Simulation summary

## MnMg<sub>3</sub>Te<sub>4</sub> [P-4m2], neutral native magnesium interstitial, 32-atom supercell
DFT-PBE results
maximum atomic displacement in the host lattice: 3.391 Å

## Zn<sub>2</sub>SiO<sub>4</sub> [I-42d], (110) surface plane, 12.4 Å slab
SevenNet-0 (machine-learned potential) results
surface energy γ: 0.8 J m-2

## Al<sub>2</sub>Ga<sub>2</sub>ZnPt [R3m], (010) surface plane, 4.2 Å slab
DFT-PBEsol results
mean nearest-neighbour distance: 2.507 Å
film thickness measured between the outermost atomic centers: 2.514 Å
smallest interatomic separation: 2.429 Å

## ordered Cs<sub>0.5</sub>Rb<sub>0.5</sub> [Pm-3m], (110) surface plane, 8.1 Å slab
DFT (LDA) results
electronic density of states near the Fermi level (within about 0.2 eV): 0.890 states/eV per atom

## ordered WS<sub>0.5</sub>Se<sub>1.5</sub> [C2/m], ultrathin sheet, 2 layers thick
DFT (LDA) results
E<sub>vac</sub> − E<sub>VBM</sub>: 5.6 eV

## α-Li<sub>3</sub>Sb
DFT-PBEsol results
mass per unit volume: 3.049 g/cm3
mean nearest-neighbour distance: 2.688 Å
unit-cell edge length a: 4.654 Å
cell length c: 8.278 Å
average distance from Li to its 9 nearest neighbors: 2.934 Å
expt.: density = 2.98 g/cm³ (α, from unit cell), a = 4.71, c = 8.326 Å (α)

## orthorhombic CaF<sub>2</sub>, (010) surface plane, 7.3 Å slab
PET-MAD-S 1.6+D3(BJ) (machine-learned potential) results
surface energy γ: 0.9 J m-2
expt.: CaF2 (fluorite, Fm-3m): surface energy = 0.45 J/m² (controlled cleavage)

## Ga<sub>6</sub>As<sub>2</sub>SbP<sub>3</sub> [Cm]
MACE-MPA-0+D3(BJ) (machine-learned potential) results
formation energy: -0.3 eV atom⁻¹